Compound, Symmetry, Case, Theory, Remark, net magnetic moment μ [μB per atom]
hexagonal NiCo5Ge3 (nickel cobalt germanide), P6_3/mcm, -, LDA (VWN), doubtful: the smearing may have much effect on the result, 0.09
BaVNiP2, I-4m2, -2% biaxial strain in the (001) plane, OFR2, -, 0.21